Calculated properties

Q: What does r2SCAN give for a Si vacancy near the interface of SiO2 on Si(001) under 1.5% biaxial tension (7.6 Å into the Si from interface 1, at a site bonded to 4 Si) (remark: one site in one model; one charge is only metastable; the same calculation in HSE06 missed its lab check)?
A: The +2/+1 trap level above the silicon valence band edge is -0.49 eV and the +1/0 trap level above the silicon valence band edge is -0.02 eV.

Q: What does TASK give for a Si dangling bond (two Si and one O back bonds) near the interface of La-doped HfO₂/SiO₂/Si(001) (0.5 Å into the Si from interface 1, the upper (001) face of Si against SiO2) (remark: one site in one model; the same calculation in HSE06 failed its lab check)?
A: The 0/-1 trap level above the silicon valence band edge is 0.93 eV.